Calculated properties

Formula; Space group; System; Theory; Remark; Electron affinity [eV]
HfTiS₂Se₂; Pm; two-dimensional (2D) nanosheet, thickness 1 layer; r²SCAN+D3(BJ); -; 5.45
tantalum tungsten molybdenum sulfide (Ta₂W₂MoS₁₀); Cm; two-dimensional (2D) nanosheet, thickness 1 layer; rVV10; -; 5.71
SrAuP; P-6m2; (11-20) surface, 8.6 Å film; v2-sregTM; -; 3.18
ordered BaSe₀.₅Te₀.₅(110); P4/mmm; 13.5 Å thick layer; optB86b-vdW; -; 2.74
RbBr2Cl; Cm; (010) surface, 10.2 Å film; mTASK; -; 3.80
BeCdSe2; Pna21; (100) surface, 13.5 Å film; HSE06; -; 3.50
Ba4TeI4; C2/m; (110) surface, 9.2 Å film; HSE06; doubtful: this k-mesh is coarse for a metal; 2.44
calcium tin sulfide (CaSn₂S₃); I4/mmm; (110) face, 11.4 Å thick layer; PBEsol; -; 2.97
rubidium vanadium oxide (RbVO₃); Pbcm; (010) face, 11.3 Å thick layer; HSE06; doubtful: the run may have ended in a false, metastable or unconverged electronic or spin state; 2.74
barium zinc phosphide (BaZnP); C2/m; (010) face, 12.5 Å thick layer; r²SCAN+SOC; -; 2.50
CuPdBiSe3; P212121; (010) surface, 7.9 Å film; HISS; -; 5.03
SnZnSSe; P3m1; sheet, 1 layer; r²SCAN+rVV10; doubtful; 3.84
ordered Rb₂Se₀.₅Te₀.₅(112̄0); R3̄m; 8.7 Å thick layer; HSE06; -; 1.75
uranium bismuth oxide (UBi₂O₆); P3̄m1; (112̄0) face, 5.8 Å thick layer; HSE06; -; 2.93
SnGeBi4Te8; -; Sb substituting for Bi (site 1 of 2) in a sheet, 12.5% Sb; N12-SX; -; 3.96
cadmium chloride (CdCl₂); R3̄m; two-dimensional (2D) nanosheet, 2L; LDA; -; 4.03
ZrSHBr; -; neutral Zr vacancy defect (v_{Zr}) in a sheet, 48-atom host supercell; HSE06; doubtful; 4.67
CaZn2Sb2; P-3m1; (10-11) surface, 13.6 Å film; LDA; -; 3.84
Al₃PAs₂(101̄0); P6₃mc; 10.3 Å thick layer; PBEsol; -; 3.99
Sr₂CuO₂Br(112̄0); R3̄m; 6.0 Å thick layer; r2SCAN; -; 1.46
CaZnOS(112̄0); P6₃mc; 7.5 Å thick layer; HSE06; -; 1.98
AgBiF4; I41md; (100) surface, 11.5 Å film; LDA; -; 4.05
In₂GaTeSe₂; -; two-dimensional (2D) nanosheet; PBEsol; doubtful; 4.06
calcium lanthanum silver selenide (CaLaAgSe₃); P2₁/m; (001) face, 17.9 Å thick layer; HSE06; -; 3.79